DFT results

With SG4, we obtain for BaMg2O3 in Immm, no. 71 a computed smallest direct gap of 3.279 eV.

Calculations on ordered Ga0.5Al0.25In0.25As0.75Sb0.25 in Cm, no. 8 (+1% biaxial strain parallel to (100)) with HSEsol+SOC yield a computed smallest direct gap of 0.780 eV, an energy relative to the unstrained cell of 2.370 meV/atom and a mean in-plane stress, positive in tension of 1.486 GPa.